Computed values

| crystal | symmetry | case | method | remark | result |
|---|---|---|---|---|---|
| Sr3Co8Si4 | I4/mmm, No. 139 | - | DFT (r2SCAN) | - | area-weighted mean surface energy from the Wulff construction 0.74 J m-2; dominant facet family's share of the equilibrium crystal shape (ECS) area 60 %; flatness of the Wulff polyhedron 3.22; elongation of the equilibrium morphology 1; sphericity of the Wulff shape 0.74; ΔEf (5 nm particle) -0.153 eV per atom |
| ordered CdTe0.5Se0.5 | I-42d, No. 122 | - | hybrid DFT (HSE06) | - | theoretical bandgap energy 1.41 eV |
| NaSn6Ge24WTe32 | R3m | (11-20) surface | r2SCAN+rVV10 | perhaps lowered by a distortion | surface energy 0.44 J m-2 |
| Ni3GaSb | P-6m2, No. 187 | - | r2SCAN+rVV10 | - | cell volume per atom 13.7 Å³ per atom |
| CsMg4P3 | P4/mmm, No. 123 | - | DFT (r2SCAN) | - | shear modulus 22 GPa; Young modulus 53.9 GPa |
| MoO3(02-21) surface | R3c, No. 161 | - | r2SCAN+U | - | surface energy 0.59 J m-2 |
| CsTl3Mo2O8 | P-3m1, No. 164 | - | hybrid DFT (HSE06) | - | theoretical lowest direct bandgap 4.12 eV |
| Bi2SeS3 | Cmc21 | - | vdW-DF-cx | - | cell volume per atom 24.5 Å³ per atom |
| LaSbO3 | Pnma | - | PBE0 | - | theoretical lowest direct bandgap 4.50 eV; theoretical band gap with SOC 4.08 eV; density ρ 6.08 g/cm3; energy above the convex hull of competing phases 123 meV atom⁻¹ |
| andalusite (Al2SiO5) | - | - | DFT (r2SCAN) | - | r2SCAN high-frequency relative permittivity 2.66 |
| half-Heusler HfPdSn | F-43m, No. 216 | - | the study of doping limits (r2SCAN+rVV10, against HSE06's band edges) | - | p-type doping limit relative to the valence band maximum -0.74 eV; n-type Fermi-level pinning position below the conduction band edge -0.73 eV |
| Sr3In2O6 | R-3c, No. 167 | - | hybrid DFT (HSE06) | - | theoretical lowest direct bandgap 4.16 eV; theoretical band gap with SOC 3.89 eV |